DFT results

Task: estimate the PBEsol result for ZnAuSr (Pnma).
Answer: formation enthalpy -0.55 eV atom⁻¹

Q: What does MS0 give for In2Se5 (I4/m)?
A: The CBM effective mass is 0.22 m_e.